Calculated properties

At the DFT-r2SCAN level, a Zn atom (with a share of the trapped electrons; neighbours O at 1.98, 2.03 and 2.08 Å; nearest metal Zn at 2.49 Å; 2.49 Å from the defect) at interstitial H (charge -1; as a hydroxyl; nearest metals Zn at 2.2 Å, Zn at 2.4 Å, Zn at 2.5 Å, Zn at 2.5 Å and Zn at 2.6 Å) in a-In-Zn-O (cation ratio In:Zn = 1:3) (remark: such values missed their lab check; a learned potential made the glass; it may ionize in a larger cell; metals trap two of the electrons, and in HSE06 such forms are almost never as stable as charge +1) shows a nuclear quadrupole coupling constant C_Q of ⁶⁷Zn of 31.4 MHz and an asymmetry ηQ of the quadrupole coupling tensor of 0.25.